Calculated properties

formula	space group	system	experiment	method	result
hcp gold	-	substitutional Cd, substituted fraction x = 1/36	-	PBEsol	unit-cell parameter a 2.880 Å; c-axis lattice parameter 4.829 Å; ⟨d_NN⟩ (dopant site, 12-fold coordination) 2.902 Å; volume change per atom 0.153 %
GST124 (GeSb2Te4)	#160	-	GeSb2Te4 (stable, layered, R-3m): density 6.467 g/cm³ (calculated from lattice parameters)	rev-vdW-DF2	unit-cell parameter a 4.282 Å; c-axis lattice parameter 41.26 Å; ρ 6.285 g/cm3; mean distance to the closest neighbouring atom 2.992 Å; average interlayer spacing 13.75 Å
Si4Ge3C	#215	Ga replacing Si, substituted fraction x = 1/16	-	PBE	unit-cell parameter a 5.308 Å; mean dopant–nearest-neighbour distance 2.156 Å; volume change per atom 0.606 %
GaAlNAs	#160	-	-	PBE	unit-cell parameter a 3.549 Å; c-axis lattice parameter 18.27 Å
fcc nickel	-	-	a = 3.52 Å (cubic, 300 K), density 8.902 g/cm³ (cubic close-packed, 298 K)	PBEsol	unit-cell parameter a 3.461 Å; ρ 9.402 g/cm3; mean distance to the closest neighbouring atom 2.447 Å; closest atom–atom distance 2.447 Å
ordered BiSbSe0.5S0.5Te2	-	free-standing 2D crystal	-	PBEsol	unit-cell parameter a 4.187 Å; mean distance to the closest neighbouring atom 2.917 Å; vertical distance between the top and bottom atoms 7.325 Å; mean separation ⟨d⟩ between selenium and its 3 closest neighbors 2.860 Å; mean separation ⟨d⟩ between sulfur and its 3 closest neighbors 2.743 Å
In2GaSb3	I-4m2	Si substituting for Ga, 1 in 5	-	PBE	unit-cell parameter a 4.589 Å; c-axis lattice parameter 19.62 Å; ⟨d_NN⟩ (dopant site, 4-fold coordination) 2.682 Å; volume change per atom 0.190 %
NiAs-type platinum monobismuthide	-	-	a = 4.315, c = 5.49 Å (NiAs type, powder, 298 K, X-ray diffraction)	LDA	unit-cell parameter a 4.337 Å; c-axis lattice parameter 5.465 Å
ordered GeS0.5Se0.5	-	free-standing 2D crystal, -1.2% in-plane biaxial strain	-	PBE	unit-cell parameter a 3.796 Å; unit cell dimension b 4.293 Å; vertical distance between the top and bottom atoms 2.510 Å
La2Si3N4O3	P-421m	-	a = 7.89, c = 5.11 Å	PBEsol	unit-cell parameter a 7.768 Å; c-axis lattice parameter 5.101 Å
ordered In0.25Ga0.25Al0.5N	#111	Sn replacing Ga, 1-in-4 doping, with +1% equibiaxial strain parallel to (001)	-	PBEsol	unit-cell parameter a 4.607 Å; c-axis lattice parameter 4.580 Å; ⟨d_NN⟩ (dopant site, 4-fold coordination) 2.105 Å; volume change per atom 1.960 %
LiAg	#166	Zn replacing Li, substituted fraction x = 1/16	-	PBE	unit-cell parameter a 2.922 Å; c-axis lattice parameter 13.48 Å; ⟨d_NN⟩ (dopant site, 12-fold coordination) 2.838 Å; volume change per atom -0.324 %